## Cu2Er2Pb [Cmmm, #65]
r2SCAN results
crystal density: 10.55 g/cm3
signed distance to the hull of all other phases (positive above): 17 meV/atom
electronic density of states at the Fermi level N(EF): 0.62 per eV per atom

## C2Ta3 [R-3m, #166]
r2SCAN results
E_form: -0.71 eV atom⁻¹

## MgSiO3 post-perovskite [Cmcm]
Boltzmann equation in r²SCAN results
fractional contribution of intermode tunnelling to κph at room temperature from the phonon Boltzmann equation in r2SCAN: 4.05 %
ratio of maximum to minimum directional lattice thermal conductivity at room temperature from the Boltzmann transport equation with the r2SCAN functional: 2.56
smallest eigenvalue of the κL tensor at room temperature (r2SCAN-BTE): 9.96 W/m·K
⟨Γ/ω⟩ (phonon BTE, r2SCAN, 300 K): 1.72 %
average lattice thermal conductivity at room temperature (r2SCAN): 17.1 W/m·K
measured: MgSiO3 (enstatite, Pbca): thermal conductivity = 4.5 W/(m K) (298 K, average of literature measurements, mostly 20-35 C)

## CdGa4As4Se [R3m]
r2SCAN results
shear modulus of elasticity: 38 GPa
E: 96 GPa

## La2Rh2Zn [C2/c, #15]
r²SCAN+rVV10 results
volume per atom: 21.6 A^3/atom

## Zn2Ti3O8 [P63mc]
Boltzmann equation in r²SCAN+U results
coherence fraction κC/κL at room temperature (r2SCAN+U, BTE): 21.69 %
r2SCAN+U Boltzmann-transport phonon thermal conductivity anisotropy factor (highest/lowest direction) at room temperature: 1.43
lattice thermal conductivity along the least conductive direction at room temperature (BTE, r2SCAN+U): 3.08 W/m·K
r2SCAN+U BTE mode-averaged phonon linewidth normalized by frequency at room temperature: 5.09 %
r2SCAN+U direction-averaged lattice thermal conductivity κL at room temperature: 4.00 W/m·K

## I3La4Si2 [P-3m1, #164]
r²SCAN+rVV10 results
volume per atom: 35.3 A^3/atom

## Fe2Lu [P6_3/mmc, #194]
r2SCAN results
E_form: -0.04 eV atom⁻¹

## MgPdTe [F-43m, #216], temperature: 300
Boltzmann equation in PET-OMat, on a structure that the potential relaxed and DFT didn't results
remark: without scattering by electrons; metallic, and in good metals electrons carry most of the heat; the lattice part leaves out scattering by electrons, so may be too high
orientationally averaged κph at room temperature from the BTE with MLIP force constants: 2.80 W/m·K
highest principal lattice thermal conductivity at room temperature from the Peierls–Boltzmann equation with a machine-learned force field: 2.80 W/m·K
smallest principal value of the MLIP-based BTE lattice thermal conductivity tensor at room temperature: 2.80 W/m·K
κL,max/κL,min at room temperature (MLIP, BTE): 1.00
orientation-averaged phonon thermal conductivity at room temperature excluding phonon-isotope scattering (BTE with MLIP force constants): 2.83 W/m·K
κL along a at room temperature (MLIP, BTE): 2.80 W/m·K

## TmTa3C4 [Cmmm]
r2SCAN results
shear modulus of elasticity: 213 GPa
E: 512 GPa

## BiTa3O9 [P21/m]
HSE06 results
net magnetization: 0.00 μ_B/atom

## Co2Fe7(10-10) surface [P-3m1, #164]
r2SCAN results
surface energy σ: 2.77 J m-2

## Cu2MgS3SeSi(001) surface [Cm, #8]
r²SCAN+rVV10 results
remark: may be polar
surface energy σ: 1.24 J m-2

## K4Hf5O12 [P-3m1], temperature: 300, mass of: K, mass: 156.4
Boltzmann equation in the hybrid HSE06, with K's mass set to 156.4 results
HSE06 Boltzmann-transport mean phonon thermal conductivity at room temperature with mass substitution on one element: 3.56 W/m·K
phonon thermal conductivity κph in the best heat-conducting direction at room temperature from HSE06 Boltzmann transport, with the mass of one atomic species altered: 3.97 W/m·K
smallest principal value of the HSE06 BTE lattice thermal conductivity tensor at room temperature with the mass of one element artificially altered: 2.73 W/m·K
ratio of maximum to minimum directional lattice thermal conductivity at room temperature from the Boltzmann transport equation with HSE06 and a modified atomic mass for one element: 1.45
HSE06-BTE mean phonon thermal conductivity κph at room temperature with no isotope disorder and the mass of one element substituted: 3.58 W/m·K
HSE06-BTE average phonon linewidth normalized by frequency at room temperature with mass substitution on one element: 2.49 %

## Li2PbGeS4 [I-42m], gap: HSE06, wavelength: 193, period: 100, width: 30, height: 225
r²SCAN+rVV10 with the gap of HSE06, with independent particles results
thin-film refractive index (n) at λ = 193 nm: 2.32
film extinction coefficient at 193 nm: 1.36

## NbSi(101) surface [Cmcm, #63]
r2SCAN results
work function φ: 4.37 eV

## Ga2Ir2Na [P4/nmm, #129]
r²SCAN, with independent particles results
film extinction coefficient at 193 nm: 1.29
thin-film refractive index (n) at λ = 193 nm: 1.17
film thickness required to reach an optical density of 3 at 193 nm: 86 nm

## GeSc2Se4 [C2/m, #12]
HSE06 results
theoretical minimum vertical gap between the valence and conduction bands: 1.58 eV

## SnV8 [R-3, #148], spin-orbit: if heavy
the Boltzmann equation for a metal (r²SCAN, scaled by Ziman's formula, with PBEsol's spin-orbit correction) results
phonon contribution to the resistivity at 77 K from Ziman's formula with the r2SCAN functional and any spin-orbit coupling (SOC) correction: 18.44 uOhm cm

## BeK2O2 [P2_1/c, #14]
r2SCAN results
volume per atom: 15.8 A^3/atom

## F13Na5Zr2 [C2/m, #12]
r2SCAN results
crystal density: 3.42 g/cm3
signed distance to the hull of all other phases (positive above): -13 meV/atom
cohesive energy (E_coh): 5.00 eV atom⁻¹

## K2SbO2(PO4) [Pnma]
r2SCAN results
shear modulus of elasticity: 14 GPa
E: 39 GPa

## CdTe5Zn4 [P3m1, #156]
HSE06 results
theoretical minimum vertical gap between the valence and conduction bands: 1.78 eV
crystal density: 5.55 g/cm3
signed distance to the hull of all other phases (positive above): 17 meV/atom

## Li4Pd3 [I4/mmm]
r²SCAN, from the optical spectrum results
free-carrier plasma energy: 6.71 eV